Calculations on Mo3Al [Pm-3n, no. 223] (Cr3Si-type crystal, [110] tensile test, cell otherwise free to relax) with DFT-r2SCAN yield a length of the most stretched Mo–Al bond at 27.5% tensile strain of 3.328 Å.